Computed values

Formula; Method; Remark; Highest Γ-point phonon frequency [1/cm]
TiAl3-type TlPd₃; GGA-PBEsol; without LO-TO splitting; 193